DFT results

1. zinc-blende GaAs in F-43m, Sn on Ga's site next to interstitial H, charge 0, C3v symmetry: DFT-r2SCAN bond length r(H–Sn) at the defect centre (64-site cell, one-point Brillouin-zone sampling) 1.815 Å, total magnetic moment (spin contribution) 0 μ_B